First-principles data

Task: estimate the harmonic transition-state theory on r2SCAN+rVV10//rev-vdW-DF2 result for the reaction COOH* → CO* + OH* on Rh(100) (remark: the same calculation in rev-vdW-DF2 missed its lab check on barriers; the saddle is mainly another motion than the bond's breaking).
Answer: log10 of the rate constant of the forward reaction in s⁻¹ at 200 °C 6.7, log10 of the rate constant of the forward reaction in s⁻¹ at 300 °C 7.9, log10 of the rate constant of the forward reaction in s⁻¹ at 400 °C 8.8 and log10(k_rev/s⁻¹) at 300 °C, per site at unit coverages 0.9

Q: What does harmonic transition-state theory on optB88-vdW//rev-vdW-DF2 give for the reaction Mo(PhEt)2* → Mo(cyclo[C(CHCH3)CHCHCHCHCH])(PhEt)* + H* on Mo(321) precovered with 5.4 CO per nm² (1.67 nm² cell, PhEt: ethylbenzene) (remark: the same calculation in rev-vdW-DF2 missed its lab check on clean surfaces' barriers; an adsorbate's ring lies on the surface, and has nearly left its metal; the barrier may be too low, as DFT didn't follow the whole path; may be too fast, as any rise to the separated fragments isn't counted)?
A: The log10 of the rate constant of the forward reaction in s⁻¹ at 200 °C is 4.3, the log10 of the rate constant of the forward reaction in s⁻¹ at 300 °C is 5.6 and the log10 of the rate constant of the forward reaction in s⁻¹ at 400 °C is 6.6.

Task: estimate the harmonic transition-state theory on rev-vdW-DF2 result for CH2NH* → CH2N* + H* on the Al-terminated D0₂₃ ZrAl3(110) surface (remark: this method missed its lab check on barriers).
Answer: log10 of the rate constant of the forward reaction in s⁻¹ at 200 °C 3.6, log10 of the rate constant of the forward reaction in s⁻¹ at 300 °C 5.3, log10 of the rate constant of the forward reaction in s⁻¹ at 400 °C 6.5, log10(k_rev/s⁻¹) at 300 °C, per site at unit coverages -0.4 and base-10 logarithm of the reactive sticking coefficient at 300 °C 0.0

Q: What does harmonic transition-state theory on RPBE//rev-vdW-DF2 give for the reaction IrCp(CO)2* → Ir(CO)2* + (Cp)* on Ir(211) precovered with 5.5 H per nm² (1.82 nm² cell) (remark: an adsorbate's ring lies on the surface, and has nearly left its metal; the saddle is mainly another motion than the bond's breaking; may be too fast, as any rise to the separated fragments isn't counted)?
A: The log10 of the rate constant of the forward reaction in s⁻¹ at 200 °C is 12.3, the log10 of the rate constant of the forward reaction in s⁻¹ at 300 °C is 12.5 and the log10 of the rate constant of the forward reaction in s⁻¹ at 400 °C is 12.6.

Task: estimate the harmonic transition-state theory on r2SCAN+rVV10//rev-vdW-DF2 result for the SiH3Cl* → SiH2Cl* + H* step on Si-terminated Mo3Si(110) at a PF3 precoverage of 3.7 nm⁻² (supercell area of 1.35 nm²) (remark: the same calculation in rev-vdW-DF2 missed its lab check on clean surfaces' barriers; the layer rearranges into a higher form than its reference, and a lower one may exist).
Answer: log10 of the rate constant of the forward reaction in s⁻¹ at 200 °C 10.9, log10 of the rate constant of the forward reaction in s⁻¹ at 300 °C 11.3, log10 of the rate constant of the forward reaction in s⁻¹ at 400 °C 11.7, log10(k_rev/s⁻¹) at 300 °C, per site at unit coverages 9.8 and log10 of the unblocked reaction probability per gas-surface encounter at 300 °C (no blocking by the layer) 0.0

Task: estimate the harmonic transition-state theory on optB88-vdW//rev-vdW-DF2 result for the reaction EtCpH* → (EtCp)* + H* on Al-terminated NiAl(100) (EtCpH: 1-ethylcyclopentadiene) (remark: the same calculation in rev-vdW-DF2 missed its lab check on barriers).
Answer: log10 of the rate constant of the forward reaction in s⁻¹ at 200 °C 4.2, log10 of the rate constant of the forward reaction in s⁻¹ at 300 °C 6.0, log10 of the rate constant of the forward reaction in s⁻¹ at 400 °C 7.2, log10(k_rev/s⁻¹) at 300 °C, per site at unit coverages 1.9 and base-10 logarithm of the reactive sticking coefficient at 300 °C 0.0

Q: What does harmonic transition-state theory on r2SCAN+rVV10//rev-vdW-DF2 give for the reaction Ru(EtCp)2* → Ru(EtCp)* + (EtCp)* on Ru(10-15) precovered with 5.9 NH per nm² (supercell area of 1.69 nm²) (remark: the same calculation in rev-vdW-DF2 missed its lab check on clean surfaces' barriers; the layer rearranges into a higher form than its reference, and a lower one may exist; an adsorbate's ring lies on the surface, and has nearly left its metal; an adsorbed state may be short-lived; the barrier may be too high, as the path starts above the reactants' lowest state; the search may have missed a lower arrangement of the layer; may be too fast, as any rise to the separated fragments isn't counted)?
A: The log10 of the rate constant of the forward reaction in s⁻¹ at 200 °C is 6.4, the log10 of the rate constant of the forward reaction in s⁻¹ at 300 °C is 7.4 and the log10 of the rate constant of the forward reaction in s⁻¹ at 400 °C is 8.2.

Task: estimate the harmonic transition-state theory on r2SCAN+rVV10//rev-vdW-DF2 result for the reaction Al(CH3)2ClF* + RuF4* → Ru(CH3)F4* + Al(CH3)ClF* on Al/Ru-terminated RuAl(110) (remark: the same calculation in rev-vdW-DF2 missed its lab check on barriers; an adsorbate has partly split; the energy of spin polarization is rev-vdW-DF2's; only an estimate, as no saddle converged; the slab's lower magnetic state isn't used; further bonds break past the saddle).
Answer: 200 °C forward rate constant per site at unit coverages, log10(k/s⁻¹) 2.0, 300 °C forward rate constant per site at unit coverages, log10(k/s⁻¹) 4.0 and 400 °C forward rate constant per site at unit coverages, log10(k/s⁻¹) 5.5